Simulation summary

According to ωB97M-V/SMD//B3LYP-D4 with no outer waters, the reaction [Sc(H2O)7]³⁺ + NO3⁻ ⇌ [Sc(NO3)(H2O)5]²⁺ + 2 H2O in aqueous solution (ligand, in any protonation state: nitrate) (remark: this method missed its lab check; the method's mean absolute error on like measurements is 8.1 log units) has a log10 of the complex formation constant at 25 °C of 6.8 and a standard Gibbs free energy change for the reaction at 25 °C of -39.1 kJ mol⁻¹.
According to r2SCAN-D4/SMD//B3LYP-D4 with 12 explicit outer waters, the ligand exchange reaction [Cr(H2O)6]³⁺ + C3H3N2⁻ → [Cr(C3H4N2)(OH)(H2O)4]²⁺ + H2O in water (ligand, in any protonation state: pyrazole) (remark: the same calculation in ωB97M-V/SMD missed its lab check; the method's mean absolute error on like measurements is 1.9 log units) has a log10 of the complex formation constant at 25 °C of 14.4.
At the r2SCAN-D4/SMD//B3LYP-D4 with 12 explicit outer waters level, the aqueous equilibrium [In(H2O)6]³⁺ + C10H12N2O8⁴⁻ ⇌ [In(C10H12N2O8)(H2O)2]⁻ + 4 H2O (ligand, in any protonation state: ethylenediaminetetraacetate) (remark: the same calculation in ωB97M-V/SMD missed its lab check; the method's mean absolute error on like measurements is 1.9 log units) shows a log10 of the complex formation constant at 25 °C of 41.1.
According to PBE0-D3(BJ)/SMD//B3LYP-D4 with no outer waters, the conversion of aqueous [Co(H2O)6]²⁺ to [Co(C6H4N3)(H2O)5]⁺ by uptake of C6H4N3⁻ and loss of H2O (ligand, in any protonation state: benzotriazole) (remark: the same calculation in ωB97M-V/SMD missed its lab check; the method's mean absolute error on like measurements is 8.8 log units) has a log10 of the complex formation constant at 25 °C of 8.4.
According to ωB97M-V/SMD//B3LYP-D4 with no outer waters, the aqueous equilibrium [Al(H2O)6]³⁺ + C6H6NO6³⁻ ⇌ [Al(C6H6NO6)(H2O)2] + 4 H2O (ligand, in any protonation state: nitrilotriacetate) (remark: this method missed its lab check; the method's mean absolute error on like measurements is 8.1 log units) has a log10 of the complex formation constant at 25 °C of 46.5 and a standard Gibbs free energy change for the reaction at 25 °C of -265.6 kJ mol⁻¹.
At the ωB97M-V/C-PCM//B3LYP-D4 with no outer waters level, [Ni(H2O)6]²⁺ + CH5N ⇌ [Ni(CH5N)(H2O)5]²⁺ + H2O in water (ligand, in any protonation state: methylamine) (remark: the same calculation in ωB97M-V/SMD missed its lab check) shows a log10 of the complex formation constant at 25 °C of 6.1.
At the PBE0-D3(BJ)/SMD//B3LYP-D4 with no outer waters level, the reaction [Sc(H2O)7]³⁺ + C5H7O2⁻ ⇌ [Sc(C5H7O2)(H2O)5]²⁺ + 2 H2O in aqueous solution (ligand, in any protonation state: acetylacetonate) (remark: the same calculation in ωB97M-V/SMD missed its lab check; the method's mean absolute error on like measurements is 8.8 log units) shows a log10 of the complex formation constant at 25 °C of 21.7.
According to PBE0-D3(BJ)/SMD//B3LYP-D4 with 12 explicit outer waters, the reaction of [Hg(H2O)6]²⁺ with C2H4NO2⁻ in water to give [Hg(C2H5NO2)(OH)(H2O)]⁺ and 4 H2O (ligand, in any protonation state: glycinate) (remark: the same calculation in ωB97M-V/SMD missed its lab check; the method's mean absolute error on like measurements is 2.2 log units) has a log10 of the complex formation constant at 25 °C of 11.7.
At the ωB97M-V/SMD//B3LYP-D4 with 12 explicit outer waters level, Cl⁻ binding to [Ir(H2O)6]³⁺ in water to give [IrCl(H2O)5]²⁺ and H2O (remark: this method missed its lab check; the method's mean absolute error on like measurements is 1.8 log units) shows a log10 of the complex formation constant at 25 °C of 3.4 and a standard Gibbs free energy change for the reaction at 25 °C of -19.2 kJ mol⁻¹.
According to PBE0-D3(BJ)/SMD//B3LYP-D4 with 12 explicit outer waters, [Hg(H2O)6]²⁺ + NH3 ⇌ [Hg(NH3)(H2O)5]²⁺ + H2O in water (remark: the same calculation in ωB97M-V/SMD missed its lab check; the method's mean absolute error on like measurements is 2.2 log units) has a log10 of the complex formation constant at 25 °C of 10.5.
At the LC-ωPBE-D3(BJ)/SMD//B3LYP-D4 with no outer waters level, the aqueous equilibrium [Zn(C2H4NO2)(H2O)4]⁺ + C2H4NO2⁻ ⇌ [Zn(C2H4NO2)2(H2O)2] + 2 H2O (ligand, in any protonation state: glycinate) (remark: the same calculation in ωB97M-V/SMD missed its lab check; the method's mean absolute error on like measurements is 8.8 log units) shows a log10 of the complex formation constant at 25 °C of 12.4.
According to LC-ωPBE-D3(BJ)/SMD//B3LYP-D4 with no outer waters, the aqueous equilibrium [Cu(H2O)6]²⁺ + SO4²⁻ ⇌ [Cu(SO4)(H2O)5] + H2O (ligand, in any protonation state: sulfate) (remark: the same calculation in ωB97M-V/SMD missed its lab check; the method's mean absolute error on like measurements is 8.8 log units) has a log10 of the complex formation constant at 25 °C of 12.1.